diniobium nitride in P$\bar{3}$1m, vacancy-mediated tantalum diffusion, on Nb's site, paired with a vacancy of Nb
functional: RPBE on r2SCAN geometries
remark: the same calculation in r2SCAN missed its lab check
activation energy of diffusion at a fixed vacancy concentration: 3.27 eV

RuTi in Pm$\bar{3}$m, vacancy-mediated gallium diffusion, on Ti's site, paired with a vacancy of Ti
functional: PBEsol on r2SCAN geometries
remark: the same calculation in r2SCAN missed its lab check; an upper bound
activation energy of diffusion at a fixed vacancy concentration: 2.90 eV